Calculated properties

Formula & Space group & System & Method & Remark & Result \\
\hline
a-InGaZnO (In:Ga:Zn = 1:1:2) & - & In atom (with a share of the trapped electrons; neighbours O at 2.14, 2.20, 2.31 and 2.34 Å; nearest metal Zn at 2.75 Å; 1.69 Å from the defect) at an O vacancy with one H 4.3 Å away (charge -1; as H on metal; the missing O was bonded to 2 In and 2 Zn; the metals nearest to the vacant site are In at 1.7 Å, Zn at 1.9 Å, Zn at 2.0 Å, Zn at 2.6 Å and Zn at 3.3 Å) & HSE06 ΔSCF on r²SCAN geometries & not checked against measurements; a learned potential made the glass; it may ionize in a larger cell; metals trap two of the electrons, and in HSE06 such forms are almost never as stable as charge +1; includes a lasting rearrangement of the glass; without the cell's charged background, about 0.2 eV higher per unit of positive charge & core-electron binding energy shift ΔCEBE of In 3d from the In mean in the defect-free film -0.27 eV \\
IrSi & Pnma, no. 62 & vacancy-mediated migration of copper, Si sublattice, paired with V_Si, lattice parameters b < a < c & PBEsol on r²SCAN geometries & not checked against measurements & E$_{b}$(solute–vacancy), with E$_{b}$ > 0 for attraction 0.13 eV \\